Simulation summary

| crystal | symmetry | theory | result |
|---|---|---|---|
| chromium selenide bromide | No. 131 | DFT (r2SCAN) | density-of-states mass of the electrons 0.38 mₑ; electron mass in the lightest direction 0.05 mₑ; electron mass in the heaviest direction 3.26 mₑ; electrons' distance to the next band at their edge 0.27 eV; density-of-states mass of the holes 1.26 mₑ; hole mass in the lightest direction 0.09 mₑ |
| MgAl4 | P63/mmc | r²SCAN+rVV10 | density 2.58 g/cm³; cohesive energy 3.32 eV/atom; states at Fermi level 0.343 per eV per atom |
| cesium hexabromopalladate(IV) | No. 164 | r²SCAN+rVV10 | density 4.78 g/cm³; energy above competing phases 49 meV/atom; cohesive energy 2.80 eV/atom |
| Sr(HF)2(HF2)F | P1 | DD-r²SCANH with spin-orbit coupling | theoretical band gap 13.6 eV |